Computed values

| crystal | space group | case | theory | result |
|---|---|---|---|---|
| GaInSc<sub>4</sub>N<sub>6</sub> | C2/m, monoclinic | (001) in-plane biaxial strain of -4.5%, no out-of-plane cell relaxation | DFT (PBE) | mean distance to the nearest neighbour 2.134 Å; shortest distance from N to its first shell of neighbours 2.099 Å; longest distance from N to its first shell of neighbours 2.306 Å |
| RbCuTiN2 | P-4m2 | +0.8% biaxial strain in the (110) plane | DFT (PBEsol) | strain normal to the (110) plane -0.222 % |
| Sb<sub>2</sub>Se<sub>2</sub>Te | R-3m, rhombohedral | (0001)-plane biaxial strain: +1% | HSE06 hybrid DFT | calculated smallest direct gap 0.395 eV |
| TiHfPb<sub>2</sub>O<sub>6</sub> | P4/mmm, tetragonal | - | SCAN | hole mass (harmonic mean over directions) 0.454 m_e |